DFT results

diamond cubic Si, nearest-neighbor Ga_{Si}–In_{Si} pair, charge -1, spin 1/2, about C3v symmetry, nucleus: Si with 4 Si at 2.35 to 2.36 Å, 3.65 Å from the atom with the most spin, mean of 3 alike
functional: PBEsol on HSE06 geometries
net spin on the atom (in its Voronoi cell): 0.032 electrons